Computed values

crystal & case & method & remark & alloy formation energy referenced to the corresponding Mo2S3Te and Mo2Se3Te sheets [meV per atom] \\
\hline
ordered MoSeS0.5Te0.5 & sheet & hybrid DFT (HSE06) & doubtful: it includes the strain energy of another functional's geometry & 1.418 \\